First-principles data

| Crystal | Symmetry | Theory | Result |
|---|---|---|---|
| RbYCo$_{2}$Cl$_{8}$ | C2/m, #12 | r2SCAN+U+rVV10 | volume 28.4 Å³ per atom |
| Hf2Ga3 | P4/m | r2SCAN meta-GGA | interband ε2 (3 eV) 19; interband ε2 (5 eV) 11 |
| Cs$_{2}$RbMgF$_{5}$ | Immm, #71 | r2SCAN shifted to the HSE06 gap | refractive index at long wavelengths 1.50; electronic permittivity 2.25; refractive index at 589 nm 1.51; birefringence at long wavelengths 0.011; birefringence at 589 nm 0.012; Abbe number 85 |
| Cs$_{2}$PaI$_{5}$F | I4mm, #107 | r2SCAN+rVV10 shifted to the HSE06 gap | refractive index at long wavelengths 1.79; electronic permittivity 3.21; refractive index at 589 nm 1.83; birefringence at long wavelengths 0.031; birefringence at 589 nm 0.033; Abbe number 30 |
| SrAl$_{2}$Se$_{4}$ | Cccm, #66 | r2SCAN+rVV10 | elastic constant (C11) 104 GPa; elastic constant (C12) 20.5 GPa; elastic constant (C13) 19.9 GPa; elastic constant (C22) 58.9 GPa; elastic constant (C23) 18.1 GPa; elastic constant (C33) 61.0 GPa |
| Fr3CrH6 | Fm-3m | r2SCAN meta-GGA | calculated least direct gap 2.79 eV; calculated band gap with spin-orbit coupling 2.77 eV |
| ordered Ta$_{0.5}$Nb$_{2.5}$Ru$_{2}$ | C2/m, #12 | r2SCAN meta-GGA | shear modulus 84.5 GPa; Young's modulus 227 GPa; Poisson ratio 0.34; density 10.8 g/cm³; hydrostatic bulk modulus 240 GPa; universal anisotropy index 0.06 |
| Sr$_{2}$BiAs$_{2}$ | P4/mbm, #127 | r2SCAN+rVV10 | mean Bader basin volume (Sr) 19.4 Å³; mean Bader basin volume (Bi) 35.6 Å³; mean Bader basin volume (As) 33.8 Å³ |
| Ba$_{4}$AsPO | Cmcm, #63 | r2SCAN+rVV10 | electrons per atom (filled shells, P 3p) 4.8; band centre from the valence band top (filled shells, P 3p) -0.85 eV; electrons per atom (filled shells, O 2p) 5.3; band centre from the valence band top (filled shells, O 2p) -2.78 eV |
| K$_{2}$LiAlCl$_{6}$ | Fm$\bar{3}$m, #225 | r2SCAN shifted to the HSE06 gap | onset of direct absorption at 10 per μm 6.90 eV; direct absorption at 589 nm 0.00 per μm; efficiency of an ideal solar cell 0.5 μm thick by direct absorption 0.0 % |
| YZrCu2Ga2 | P-6m2 | r2SCAN meta-GGA | permittivity at 633 nm (ε1) 0.11; permittivity at 633 nm (ε2) 15 |
| BiMg2VO6 | Pnma | r2SCAN meta-GGA | elastic constant (C44) 41.8 GPa; elastic constant (C55) 31.2 GPa; elastic constant (C66) 29.3 GPa |
| Li$_{2}$VP$_{2}$O$_{7}$ | P$\bar{1}$, #2 | r2SCAN+U | electron density of states mass 0.56 m_e; effective density of conduction states at 300 K 1.1e+19 per cm³; distance to the next conduction band of its spin 0.34 eV; hole density of states mass 24 m_e; effective density of valence states at 300 K 3e+21 per cm³; distance to the next valence band of its spin 0.00 eV |
| BaGa$_{2}$Te$_{2}$Se$_{2}$ | Cccm, #66 | r2SCAN+rVV10 | bulk over shear modulus 1.71; longitudinal sound speed 3.17 km/s; transverse sound speed 1.82 km/s; mean sound speed 2.02 km/s; Debye temperature 189 K; minimum lattice thermal conductivity 0.37 W/(m K) |
| BiGaCrO$_{5}$ | C2/c, #15 | r2SCAN+U | formation energy -1.83 eV per atom |
| KFeCl2F | P4/mmm | r2SCAN+U | formation energy -2.04 eV per atom |